1. Ga3SiCN3 (space group No. 6): r²SCAN+rVV10 (remark: without LO-TO splitting) top optical phonon 802 cm-1
2. MgCdSe2 (space group No. 33), temperature: 300: Boltzmann equation in r²SCAN mean lattice thermal conductivity at 300 K by the Boltzmann equation in r2SCAN 4.79 W/(m K), lattice thermal conductivity in its worst direction at 300 K by the Boltzmann equation in r2SCAN 4.49 W/(m K), ratio of the best direction's lattice thermal conductivity to the worst's at 300 K by the Boltzmann equation in r2SCAN 1.17, mean width of the phonons, as a share of their frequency, at 300 K by the Boltzmann equation in r2SCAN 1.08 %, share of the lattice thermal conductivity that is tunnelling between modes at 300 K by the Boltzmann equation in r2SCAN 1.94 %
3. KGaPH (space group No. 156): r²SCAN+rVV10 shear modulus 29 GPa, Young's modulus 70 GPa
4. LaIr2Zn4 (space group No. 136): r²SCAN, intrinsic part, bands filled at 300 K (remark: two meshes differ by 51) spin Hall conductivity in r2SCAN with the spin along its own flow 0 ħ/e S/cm
5. TaSb3O7 (space group No. 1): r²SCAN+rVV10 density 6.78 g/cm³, energy above competing phases 103 meV/atom, cohesive energy 5.24 eV/atom
6. MnCo5Ga2 (space group No. 139): r²SCAN energy of formation -0.14 eV/atom
7. Tl2Cd2TeO6 (space group No. 12): r²SCAN, harmonic lowest optical phonon at Γ (negative if imaginary) by r2SCAN 24 cm⁻¹, highest phonon at Γ without the LO shift by r2SCAN 627 cm⁻¹, lowest phonon among the waves that double the cell (negative if imaginary) by r2SCAN 10 cm⁻¹, most imaginary phonon (negative, or 0 if there is none) by r2SCAN 0 cm⁻¹, top of the phonon spectrum by r2SCAN 631 cm⁻¹, mean phonon frequency by r2SCAN 269 cm⁻¹
8. Zn3SeS2 (space group No. 9): derived from AMSET without the carriers' screening of phonons (r²SCAN's bands fitted to HSE06's, with spin-orbit coupling), and from the phonons' Boltzmann equation (r²SCAN) peak figure of merit with electrons at 900 K for the lattice scaled from 300 K 0.084
9. La3Cu2 (space group No. 148), (10-11)-oriented surface: r²SCAN surface energy 0.81 J/m2
10. V3Se (space group No. 121): r²SCAN density 7.06 g/cm³, energy above competing phases 225 meV/atom, cohesive energy 4.44 eV/atom, states at Fermi level 0.82 per eV per atom
11. GaGe2Sb (space group No. 122), start: HSE06: G0W0 from HSE06 least direct gap by G0W0 from HSE06 0.43 eV, excess of the least direct gap over the band gap by G0W0 from HSE06 0.00 eV
12. Li2Ga7 (space group No. 8): r²SCAN volume 18.9 Å³/atom
13. BeCdSi2P4 (space group No. 82): r²SCANh, of the electrons alone, at long wavelengths birefringence 0.025, refractive index 2.977
14. BiThTe (space group No. 129), (101)-oriented surface: r²SCAN+rVV10 work function 4.06 eV
15. Sc5Ge3 (space group No. 193): r²SCAN net moment 0.00 μB/atom
16. Sr2FeTaO6 (space group No. 14): r²SCAN+U density 6.73 g/cm³, energy above competing phases -48 meV/atom
17. MgFeBr4 (space group No. 166): r²SCAN+U (remark: the magnetic order is undecided) largest atomic moment 3.66 μB, magnetisation 0.28 T, lead of parallel spins over the best other order 0.0 meV per magnetic atom
18. Cd3Hf2O7 (space group No. 36): r²SCAN net moment 0.00 μB/atom
19. MnAl2Si (space group No. 14): r²SCAN bulk modulus 130 GPa
20. Bi2Te2O7 (space group No. 12): HSE electronic permittivity 4.17, lowest optical vibration at Γ -51 cm⁻¹, highest vibration at Γ, with the longitudinal shift 783 cm⁻¹
21. BaCaGa4O8 (space group Imm2): PBEsol, with the gap widened to HSE06's electronic permittivity with the gap widened to HSE06's 3.2, static permittivity with the gap widened to HSE06's 13.4
22. Ca6Fe7V3O24 (space group No. 220): r²SCAN+U volume 12.1 Å³/atom
23. orthorhombic LaTiO3 (space group Pnma): r²SCANh largest atomic moment 0.63 μB, magnetisation 0.00 T, lead of parallel spins over the best other order -11 meV per magnetic atom; vs measured: ordered moment = 0.46 μB (orthorhombic, for Ti); LaTiO3 (phase not stated): saturation moment per atom = 0.0014 μB (4.2 K, weak ferromagnet)
24. Cu3SiS4 (space group No. 121): r²SCAN density 4.14 g/cm³, energy above competing phases -18 meV/atom, cohesive energy 4.06 eV/atom, states at Fermi level 0.83 per eV per atom